Computed values

r2SCAN-D4//ωB97X-D3(BJ) gives the polar dissociation of an isolated SnCl₂I₂ molecule to SnCl₂I⁺ and I⁻ by electron impact (remark: not checked against measurements) a thermochemical threshold energy at 0 K of 7.64 eV. ωB97M-V//ωB97X-D3(BJ) predicts that the gas-phase ion-pair formation e⁻ + Ni(NMe2)2 → Ni(NMe2)⁺ + NMe2⁻ + e⁻ (remark: not checked against measurements; a ground state's spin is unsure) has a thermochemical threshold energy at 0 K of 9.03 eV. PBE0-D3(BJ)//ωB97X-D3(BJ) gives the gas-phase dissociative ionization e⁻ + V(NH2)3 → V(NH2)2 + NH2⁺ + 2 e⁻ (remark: not checked against measurements) a thermochemical threshold energy at 0 K of 14.44 eV. B2GP-PLYP-D3(BJ)//ωB97X-D3(BJ) predicts that the gas-phase ion-pair formation e⁻ + Hf(MeCp)(NMe2)3 → Hf(NMe2)3⁺ + MeCp⁻ + e⁻ (remark: not checked against measurements) has a thermochemical threshold energy at 0 K of 7.99 eV. B2GP-PLYP-D3(BJ)//ωB97X-D3(BJ) gives the gas-phase dissociative ionization e⁻ + GaMe2Br → GaMeBr + CH3⁺ + 2 e⁻ (remark: not checked against measurements) a thermochemical threshold energy at 0 K of 12.89 eV. CCSD(T)//ωB97X-D3(BJ) gives the gas-phase dissociative electron attachment e⁻ + SiMe2(NCO) → SiMe(NCO)⁻ + CH3 (remark: not checked against measurements) a thermochemical threshold energy at 0 K of 1.48 eV. B2GP-PLYP-D3(BJ)//ωB97X-D3(BJ) gives the fragmentation of gaseous Mn(OH)(CO)₃ into Mn(CO)₃ and OH⁻ upon electron capture (remark: not checked against measurements; the double hybrid and the other functionals disagree; spin-contaminated) a thermochemical threshold energy at 0 K of 3.44 eV. B2GP-PLYP-D3(BJ)//ωB97X-D3(BJ) predicts that the gas-phase dissociative electron attachment e⁻ + WF6(NHMe2) → WF5(NHMe2)⁻ + F (remark: not checked against measurements) has a thermochemical threshold energy at 0 K of 2.29 eV. ωB97M-V//ωB97X-D3(BJ) gives the gas-phase dissociative electron attachment e⁻ + Al(iPr)Cl2 → AlCl2 + iPr⁻ (remark: not checked against measurements) a thermochemical threshold energy at 0 K of 3.49 eV. CCSD(T)//ωB97X-D3(BJ) gives dissociative electron capture by gaseous PO(OH)₂ to form atomic oxygen and P(OH)₂⁻ (a loose cluster of fragments) (remark: not checked against measurements; a ground state's spin is unsure) a thermochemical threshold energy at 0 K of 4.70 eV. PBE0-D3(BJ)//ωB97X-D3(BJ) gives the gas-phase dissociative ionization e⁻ + PH2(NHMe) → PH(NHMe)⁺ + H + 2 e⁻ (remark: not checked against measurements) a thermochemical threshold energy at 0 K of 10.14 eV. B2GP-PLYP-D3(BJ)//ωB97X-D3(BJ) predicts that the gas-phase reaction e + MnF₃ → MnF₂ + F⁺ + 2e (remark: not checked against measurements) has a thermochemical threshold energy at 0 K of 20.30 eV. PBE0-D3(BJ)//ωB97X-D3(BJ) gives the gas-phase reaction e + NbBr₅ → NbBr₄ + Br⁺ + 2e (remark: not checked against measurements) a thermochemical threshold energy at 0 K of 13.94 eV. PBE0-D3(BJ)//ωB97X-D3(BJ) gives the gas-phase dissociative electron attachment e⁻ + SnH2(vinyl) → SnH2⁻ + C2H3 (remark: not checked against measurements) a thermochemical threshold energy at 0 K of 0.86 eV. PBE0-D3(BJ)//ωB97X-D3(BJ) predicts that the electron-attachment-induced cleavage of vapor-phase Nb(SiH₃)Cl₄ into neutral Nb(SiH₃)Cl₃ and the atomic chlorine anion (remark: not checked against measurements) has a thermochemical threshold energy at 0 K of -0.18 eV. r2SCAN-D4//ωB97X-D3(BJ) predicts that the gas-phase reaction e + AlH(NH₃) → Al(NH₃) + H⁺ + 2e (remark: not checked against measurements; a structure keeps a stray imaginary mode) has a thermochemical threshold energy at 0 K of 16.55 eV.